First-principles data

At the r2SCAN meta-GGA level, Ni3Ti-type ZrPd$_3$ shows a distance between nearest palladium atoms of 2.77 angstrom and a closest Zr–Pd contact distance of 2.82 angstrom.
At the r2SCAN+U+rVV10 level, Cs$_2$SrCrCl$_6$ [I4/mmm] shows a closest Cr–Cl contact distance of 2.41 angstrom, a closest Sr–Cl contact distance of 2.80 angstrom and a closest Cs–Cl contact distance of 3.70 angstrom.